Crystal, Space group, System, Functional, Result
Fr5HF4, I4/m, "(110) surface, 13.7 Å film", PET-MAD-S 1.6 (machine-learned potential), surface energy σ 0.13 J m⁻²
D019 MoCo3, -, "Nb-for-Co substitution, site fraction 1/18", PBEsol, substitution energy 1.34 eV